B2 LaZn, Zr atom occupying a La lattice site, 1 in 16 | DFT (PBEsol) | D(E) averaged from about 0.4 eV below to about 0.4 eV above E<sub>F</sub>: 0.908 states/eV per atom
Si2SnGe [P-4m2] | GFN1-xTB (tight binding) | highest Γ-point phonon frequency of the simulation cell: 352.4 cm^-1 | enthalpy of mixing ΔH<sub>mix</sub> from the F-43m end members SiSn and SiGe: -130.1 meV per atom
RbKBa<sub>5</sub>Sr [Amm2] | DFT (r2SCAN) | mean nearest-neighbour (NN) distance of strontium for a coordination number of 12: 4.598 Å
ScVSi<sub>2</sub>S<sub>2</sub> [P4mm], neutral Si antisite on the vanadium site, 24-atom cell, from the pure elements | DFT (PBE) | E<sub>f</sub>: 2.46 eV
GaAlO3 [Cm], neutral Ga vacancy (6-fold site), 30-atom cell, from the pure elements | DFT (PBEsol) | E<sub>f</sub>: 9.63 eV
titanium orthosilicate [Pmn2<sub>1</sub>] | rigid-ion Morse (force field) | highest Γ-point phonon frequency of the simulation cell: 956.2 cm^-1
Na3AgIn2 [Fd-3m] | DFT (r2SCAN) (remark: doubtful: the average over energy may be far from the value at the Fermi level itself, and can even change the other way) | D(E) averaged from about 0.4 eV below to about 0.4 eV above E<sub>F</sub>: 0.329 states/eV per atom
AlB2-type niobium diboride [P6/mmm], neutral N interstitial, 24-atom cell, Nb-rich | PET-OMAD-S (machine-learned potential) | E<sub>f</sub>: 4.15 eV